Simulation summary

At the DFT-r2SCAN level, C at the O position in corundum (alumina) (q = +4) (remark: metastable, as the same atoms form a lower defect) shows a Bader charge of Al (one atom 3.1 Å from the defect's centre) of 2.50 e, a Bader charge of O (one atom 3.3 Å from the defect's centre) of -1.67 e and a Bader charge of O (one atom 3.5 Å from the defect's centre) of -1.67 e.
According to DFT-r2SCAN, S on N's site next to S on N's site in wurtzite AlN (P63mc) (charge 0) has a Bader charge of Al (one atom 1.8 Å from the defect's centre) of 1.21 e, a Bader charge of Al (one atom 2.6 Å from the defect's centre) of 2.38 e, a Bader charge of Al (mean over 2 atoms 2.7 Å from the defect's centre) of 2.38 e, a Bader charge of Al (one atom 2.8 Å from the defect's centre) of 2.39 e, a Bader charge of N (one atom 2.8 Å from the defect's centre) of -2.39 e and a Bader charge of N (one atom 2.9 Å from the defect's centre) of -2.40 e.